Calculated properties

We ran rev-vdW-DF2 on the band of the C-C stretch of CH bonded to two C (mixed with the bend of CH bonded to two C; the 2nd highest in wavenumber of 4 such; one mode per cell) at the reacting site after the step Si-H* + SiPh(OMe)3 → Si-SiPh(OMe)2* + MeOH on (2×1)-reconstructed Si(100) surface with each dimer atom capped by a single H (1.2 nm² cell) (remark: not checked against measurements; the product may have lower forms) and found that its IIR per cell (E ⊥ surface) is 0.0 km/mol.
We ran r²SCAN+rVV10 on the band of the antisymmetric deformation of CH3 bonded to C (4 modes per cell) at the reacting site after the step O-H* + Ru(EtCp)(dmpd) → O-Ru(dmpd)* + EtCpH (dmpd = 2,4-dimethylpentadienyl) on α-cristobalite SiO2(101) with 4.9 single silanols per nm² (1.6 nm² cell) (remark: not checked against measurements; the product may have lower forms) and found that its IIR per cell (E ⊥ surface) is 10 km/mol.
When the band of the antisymmetric Si-C stretch of CH3 bonded to Ru and Si (one mode per cell) at the reacting site after the step SiHMe3 → SiMe3* + H* on clean (0001) surface of ruthenium (1.0 nm² cell) is calculated with r²SCAN+rVV10 (remark: not checked against measurements; the product may have lower forms), the IIR per cell (E ⊥ surface) is 0.0 km/mol.
When the band of the symmetric C-H stretch of CH3 bonded to C (one mode per cell) at the reacting site after the step N-Hf(NH2)(NEtMe)2* + NH3 → N-Hf(NH2)2(NEtMe)* + HNEtMe (earlier: Hf(NEtMe)4 binds at N-H and loses NEtMe as HNEtMe, then NH3 replaces the grafted group's NEtMe with NH2, releasing HNEtMe) on β-Si3N4(0001) (NH2: 6.0 nm⁻², NH: 6.0 nm⁻²) (1.5 nm² cell) is calculated with r²SCAN+rVV10 (remark: not checked against measurements; the product may have lower forms), the IIR per cell (E ⊥ surface) is 0.5 km/mol.
We ran PBEsol on the band of the bend of OH bonded to two Zn (the lower in wavenumber of 2 such; one mode per cell) at the reacting site after the step O-H* + Si(OEt)4 → O-Si(OEt)3* + EtOH on amorphous InGaZnO4 with a surface OH density of 6.9 nm⁻² (1.2 nm² cell) (remark: not checked against measurements; one small patch, and a learned potential made the glass; the product may have lower forms) and found that its IIR per cell (E ⊥ surface) is 1.2 km/mol.
When the band of the up-and-down vibration of H bonded to three Mo (mixed with the in-plane vibration of H bonded to three Mo; one mode per cell) at the reacting site after the step aniline → NHPh* + H* (aniline dissociates at a bond to H) on clean (110) surface of molybdenum (1.1 nm² cell) is calculated with r²SCAN+rVV10 (remark: not checked against measurements; the product may have lower forms), the IIR per cell (E ⊥ surface) is 0.3 km/mol.
When the band of the rock of CH3 bonded to Si (the highest in wavenumber of 3 such; 3 modes per cell) at the reacting site after the step N-H* + SiMe3(NMe2) → N-SiMe3* + HNMe2 on aminated monoclinic HfO2(001) with 3.8 bridging NH2 and 3.8 bridging OH per square nanometre (1.1 nm² cell) is calculated with PBEsol (remark: not checked against measurements; the product may have lower forms), the IIR per cell (E ⊥ surface) is 130 km/mol.
We ran rev-vdW-DF2 on the band of the in-plane vibration of H bonded to three Co (2 modes per cell) at the reacting site after the step aniline → NHPh* + H* (aniline dissociates at a bond to H) on clean (0001) surface of cobalt (0.8 nm² cell) (remark: not checked against measurements; the product may have lower forms) and found that its IIR per cell (E ⊥ surface) is 0.1 km/mol.